Simulation summary

an anatase cell of 16 TiO₂ units with 4 of its Ti sites occupied by V and 1 left vacant (lowest in energy of the arrangements tried, relaxed to σ_ij = 0, C2 space group, ideal anatase frame with a ≤ b, one domain, fixed-strain response at 0 K) was studied in GGA-PBEsol (remark: the same calculation in r2SCAN+rVV10 missed its lab check; a very soft mode makes the permittivity uncertain along one axis; the cell is polar, so this may be a frozen ferroelectric's response), where its mean static permittivity equals 95.8, its static permittivity along a equals 128, its static permittivity along b equals 128 and its static permittivity along c equals 30.8.